Calculated properties

PW91 gives a (1 1 0)-oriented surface of MoGeSi in #107 (11.5 Å film) (remark: doubtful: it includes the strain energy of another functional's geometry) a γ$_{surf}$ of 1.85 J m⁻².
PBE+D3(BJ) gives a sheet of GeSSe in P3m1 (2 layers) a cleavage energy of 0.38 J m⁻².
HSE06@PBE gives ZnCd$_{3}$S$_{4}$ in #215 a computed band gap E$_{g}$ of 2.29 eV.
When Ta2O5 (phase not stated) is measured, the electron affinity is 3.3 eV. r2SCAN meta-GGA predicts that a (0 1 0)-oriented surface of Ta$_{2}$O$_{5}$ in #65 (13.1 Å film) has a conduction band minimum below the vacuum level of 4.49 eV.